With detailed balance with unit sticking on rev-vdW-DF2, we obtain for CuI adsorbed on Al/Cu-terminated η2-CuAl(001) (axes b < c < a) (remark: this method missed its lab check on binding energies) a log10 k_des (s⁻¹) at 200 °C of -18.4, a log10 k_des (s⁻¹) at 300 °C of -12.4 and a log10 k_des (s⁻¹) at 400 °C of -8.3.
With detailed balance with unit sticking on optB88-vdW//rev-vdW-DF2, we obtain for Al(CH3O)(CH3)2 on aluminum-terminated D0₂₃-structured ZrAl3(110) (remark: the same calculation in rev-vdW-DF2 missed its lab check on binding energies; some starts fell apart, so it may be short-lived) a log10 k_des (s⁻¹) at 200 °C of -1.1, a log10 k_des (s⁻¹) at 300 °C of 2.3 and a log10 k_des (s⁻¹) at 400 °C of 4.7.
With detailed balance with unit sticking on optB88-vdW//rev-vdW-DF2, we obtain for F adatom on the Al-terminated (10-11) surface of Ni2Al3 (remark: the same calculation in rev-vdW-DF2 missed its lab check on binding energies) a log10 k_des (s⁻¹) at 200 °C of -48.9, a log10 k_des (s⁻¹) at 300 °C of -37.8 and a log10 k_des (s⁻¹) at 400 °C of -30.0.
With detailed balance with unit sticking on r2SCAN+rVV10//rev-vdW-DF2, we obtain for Si(CH3)3(OCH(CH2N(CH3)2)(CH3)) adsorbed on Cu(111) (remark: the same calculation in rev-vdW-DF2 missed its lab check on binding energies) a log10 k_des (s⁻¹) at 200 °C of 6.0, a log10 k_des (s⁻¹) at 300 °C of 8.2 and a log10 k_des (s⁻¹) at 400 °C of 9.6.
Calculations on SiBrI3/C49-TiSi2(021) (Si-terminated, a < c < b) with detailed balance with unit sticking on r2SCAN+rVV10//rev-vdW-DF2 (remark: the same calculation in rev-vdW-DF2 missed its lab check on binding energies; some starts fell apart, so it may be short-lived) yield a log10 k_des (s⁻¹) at 200 °C of 11.9, a log10 k_des (s⁻¹) at 300 °C of 12.8 and a log10 k_des (s⁻¹) at 400 °C of 13.4.
Calculations on SiI3N(CH3)2 adsorbed on the Si-terminated HfSi(210) surface (b < c < a) with detailed balance with unit sticking on RPBE//rev-vdW-DF2 (remark: the same calculation in rev-vdW-DF2 missed its lab check on binding energies; an adsorbate has partly split; some starts fell apart, so it may be short-lived) yield a log10 k_des (s⁻¹) at 200 °C of 9.9, a log10 k_des (s⁻¹) at 300 °C of 11.2 and a log10 k_des (s⁻¹) at 400 °C of 12.1.
Calculations on CH3/RuAl(110) with mixed Al/Ru termination with detailed balance with unit sticking on rev-vdW-DF2 (remark: this method missed its lab check on binding energies) yield a log10 k_des (s⁻¹) at 200 °C of -6.2, a log10 k_des (s⁻¹) at 300 °C of -2.2 and a log10 k_des (s⁻¹) at 400 °C of 0.5.
With detailed balance with unit sticking on r2SCAN+rVV10//rev-vdW-DF2, we obtain for adsorbed cyclo[C(CHCH3)CHCHCHCH] on Ni–Si-terminated NiSi(010) (lattice setting b < a < c) (remark: the same calculation in rev-vdW-DF2 missed its lab check on binding energies) a log10 k_des (s⁻¹) at 200 °C of -18.8, a log10 k_des (s⁻¹) at 300 °C of -12.1 and a log10 k_des (s⁻¹) at 400 °C of -7.4.
With detailed balance with unit sticking on r2SCAN+rVV10//rev-vdW-DF2, we obtain for Al(C2H5)2I/Al3Sc(111) with mixed Al/Sc termination (remark: the same calculation in rev-vdW-DF2 missed its lab check on binding energies; an adsorbate has partly split; some starts fell apart, so it may be short-lived) a log10 k_des (s⁻¹) at 300 °C of -0.1 and a log10 k_des (s⁻¹) at 400 °C of 2.5.
Calculations on HfBr4/HfN(100) with mixed Hf/N termination with detailed balance with unit sticking on r2SCAN+rVV10//rev-vdW-DF2 (remark: the same calculation in rev-vdW-DF2 missed its lab check on binding energies) yield a log10 k_des (s⁻¹) at 200 °C of -35.9, a log10 k_des (s⁻¹) at 300 °C of -26.5 and a log10 k_des (s⁻¹) at 400 °C of -19.9.
With detailed balance with unit sticking on r2SCAN+rVV10//rev-vdW-DF2, we obtain for cod adsorbed on Ir(100) (cod: 1,5-cyclooctadiene) (remark: the same calculation in rev-vdW-DF2 missed its lab check on binding energies) a log10 k_des (s⁻¹) at 200 °C of -16.3, a log10 k_des (s⁻¹) at 300 °C of -10.1 and a log10 k_des (s⁻¹) at 400 °C of -5.8.
With detailed balance with unit sticking on rev-vdW-DF2, we obtain for MeCpH adsorbed on Si-terminated ZrSi2(021) (axes c < a < b) (MeCpH: 1-methylcyclopentadiene) (remark: this method missed its lab check on binding energies) a log10 k_des (s⁻¹) at 200 °C of 3.3, a log10 k_des (s⁻¹) at 300 °C of 6.0 and a log10 k_des (s⁻¹) at 400 °C of 7.8.